{"compound": "ε-TiO", "system": "(101̄0) facet, 11.6 Å film", "method": "DFT (PBE)", "E_surf [J m-2]": 1.90}